Simulation summary

the reaction Ir(MeCp)(chd)* → Ir(cyclo[C(CH2)CHCHCHCH])(chd)* + H* on Ir(111) precovered with 5.6 CO per nm², 1.61 nm² cell, chd: 1,3-cyclohexadiene | RPBE//rev-vdW-DF2 (remark: any barrier to entering the layer is left out) | TS energy vs. gas-phase reactant: 1.86 eV
reaction HI* → H* + I* on Ru(0001) precovered with 2.5 acac per nm², 1.59 nm² cell, acac: acetylacetonate | optB88-vdW//rev-vdW-DF2 (remark: the same calculation in rev-vdW-DF2 missed its lab check on clean surfaces' barriers; the layer rearranges into a higher form than its reference, and a lower one may exist; a lower path, on which other bonds change too, may exist; any barrier to entering the layer is left out; the saddle is mainly another motion than the bond's breaking) | TS energy vs. gas-phase reactant: -0.09 eV
the reaction CH3OH* → CH3O* + H* on Mo(110) precovered with 7.1 CO per nm², 1.12 nm² cell | RPBE//rev-vdW-DF2 (remark: the barrier may be too high, as the path starts above the reactants' lowest state; any barrier to entering the layer is left out) | TS energy vs. gas-phase reactant: 0.17 eV
reaction Rh(acac)(cod)* → Rh(cyclo[CH2CH2CHCHCH2CHCHCH])(acac)* + H* on Rh(111) precovered with 5.7 NH per nm², 1.57 nm² cell, acac: acetylacetonate, cod: 1,5-cyclooctadiene | optB88-vdW//rev-vdW-DF2 (remark: the same calculation in rev-vdW-DF2 missed its lab check on clean surfaces' barriers; any barrier to entering the layer is left out) | TS energy vs. gas-phase reactant: 0.35 eV